DFT results

| Formula | Space group | Case | Functional | C_Q(⁷⁵As) [MHz] | Local spin population from Voronoi analysis [electrons] |
|---|---|---|---|---|---|
| zinc-blende GaAs | F-43m | Mn on Ga's site, charge -1, spin 5/2, about Td symmetry, nucleus: As with 3 Ga at 2.42 Å and 1 Mn at 2.51 Å, 2.51 Å from the atom with the most spin, mean of 4 alike | r2SCAN on HSE06 geometries | -90.8 | 0.017 |